SrCaSi3 [Cmcm] | r2SCAN | net magnetization 0.00 μB/atom
orthorhombic Ca3Rh2Bi3 [Cmcm] | r2SCAN | cell volume per atom 25.5 Å³ per atom